Calculated properties

- Ag2S4SiZn in #7, (010) in-plane biaxial strain of +3%, no out-of-plane cell relaxation: GGA-PBEsol (remark: without LO-TO splitting) highest-frequency Γ mode without LO–TO splitting 480 cm^-1
- TaV5 in #12: r²SCAN density of states within about 0.4 eV of the Fermi energy 1.541 states/eV per atom, Γ-point frequency of the computational cell's topmost phonon branch 260.6 cm^-1
- HgGaCl4 in P-1: PET-MAD-S 1.6+D3(BJ) (machine-learned potential) wavenumber of the lowest-lying optical phonon at the Brillouin zone centre (negative if imaginary) 29.79 cm^-1
- BrClN in #2: ωB97X calculated min. direct gap 8.271 eV
- montroydite (HgO) in #62: r2SCAN+D3(BJ) (remark: without LO-TO splitting) highest-frequency Γ mode without LO–TO splitting 592 cm^-1
- Ag2AlSn in P4/mmm: SCAN+rVV10 calculated bandgap 0.00 eV
- BiK2O6Ru in #225: SevenNet-0 (machine-learned potential) average volume per atom 14.8 Å³ per atom
- Pb3Te5Zn2 in #119: GGA-PBEsol average volume per atom 37.6 Å³ per atom